Calculated properties

gaseous Cr(CO)4(PH3)⁺, quartet, cation of: tetracarbonyl(phosphine)chromium; ωB97M-V//ωB97X-D3(BJ) (remark: a ground state's spin is unsure); electronic energy difference E(doublet) − E(quartet) 0.16 eV